DFT results

| Formula | Space group | Case | Functional | Calculated bandgap energy [eV] |
|---|---|---|---|---|
| CuAg3Cd2Ge2S2Te6 | P1 | at 4 GPa | HSE06 | 1.03 |